Simulation summary

Q: What does r²SCAN give for a Co₅Ni₂Pt₅(-121) slab (P-1, #2)?
A: The surface formation energy is 1.84 J/m2.